First-principles data

DFT (LDA) predicts that cerium-doped HfO₂, monoclinic P21/c polymorph, 6.25% cation-site doping (-1% biaxial strain relative to the polar phase's (111) plane, lowest-energy orientation for this phase, one Hf₃₀Ce₂O₆₄ SQS cell) (remark: not checked against measurements; the monoclinic phase is strongly distorted) has a shortest edge of the pseudocubic cell of 5.011 Å, a middle edge of the pseudocubic cell of 5.130 Å and a longest edge of the pseudocubic cell of 5.317 Å.
DFT (LDA) predicts that ZrO₂ with the monoclinic P21/c structure, Tm acceptors on 12.5% of the cation sublattice, O-site vacancies (3.12%) providing charge compensation (stress-free, Zr₂₈Tm₄O₆₂ SQS supercell, one configuration) (remark: not checked against measurements) has a shortest edge of the pseudocubic cell of 5.150 Å, a middle edge of the pseudocubic cell of 5.168 Å and a longest edge of the pseudocubic cell of 5.298 Å.
r2SCAN+rVV10 gives P42/nmc-phase ZrO₂ with 6.25% Al and 6.25% Sc cation substitution, compensated by vacancies on 3.12% of the O sites (stress-free, Zr₂₈Al₂Sc₂O₆₂ SQS supercell, one configuration) (remark: not checked against measurements; the tetragonal cell is distorted, and is tetragonal only on average) a shortest edge of the pseudocubic cell of 5.076 Å, a middle edge of the pseudocubic cell of 5.083 Å and a longest edge of the pseudocubic cell of 5.155 Å.
DFT (PBEsol) gives antipolar orthorhombic (Pbca) Hf0.5Zr0.5O2 with Sn on 6.25% of the cation sites and uncompensated vacancies on 1.56% of the O sites (stress-free, one quasi-random Hf15Zr15Sn2O63 cell) (remark: not checked against measurements) a shortest edge of the pseudocubic cell of 4.999 Å, a middle edge of the pseudocubic cell of 5.072 Å and a longest edge of the pseudocubic cell of 5.240 Å.
r2SCAN+rVV10 predicts that Pbcn-phase Hf₀.₅Zr₀.₅O₂ with Sb substituting 12.5% of the cations, compensated by O vacancies at 3.12% of O sites (stress-free, Hf₁₄Zr₁₄Sb₄O₆₂ SQS supercell, one configuration) (remark: not checked against measurements) has a shortest edge of the pseudocubic cell of 4.991 Å, a middle edge of the pseudocubic cell of 5.208 Å and a longest edge of the pseudocubic cell of 5.665 Å.
r2SCAN+rVV10 predicts that the tetragonal (P42/nmc) phase of Hf₀.₂₅Zr₀.₇₅O₂ doped with Ba on 6.25% of cation sites, with 3.12% of the O sites vacant for charge compensation (stress-free, Zr₂₃Hf₇Ba₂O₆₂ SQS supercell, one configuration) (remark: not checked against measurements; the tetragonal cell is distorted, and is tetragonal only on average) has a shortest edge of the pseudocubic cell of 5.113 Å, a middle edge of the pseudocubic cell of 5.173 Å and a longest edge of the pseudocubic cell of 5.175 Å.
r2SCAN+rVV10 predicts that HfO₂ with the monoclinic P21/c structure, In acceptors on 6.25% of the cation sublattice, O-site vacancies (1.56%) providing charge compensation (stress-free, Hf₃₀In₂O₆₃ SQS supercell, one configuration) (remark: not checked against measurements) has a shortest edge of the pseudocubic cell of 5.104 Å, a middle edge of the pseudocubic cell of 5.180 Å and a longest edge of the pseudocubic cell of 5.275 Å.
DFT (PBEsol) gives Hf₀.₅Zr₀.₅O₂ (polar orthorhombic Pca2₁) doped with Al on 6.25% of the cation sublattice and charge-balanced by vacancies on 1.56% of O sites (0% biaxial strain relative to the polar phase's (001) plane, lowest-energy orientation for this phase, one Hf₁₅Zr₁₅Al₂O₆₃ SQS cell) (remark: not checked against measurements) a shortest edge of the pseudocubic cell of 5.014 Å, a middle edge of the pseudocubic cell of 5.045 Å and a longest edge of the pseudocubic cell of 5.230 Å.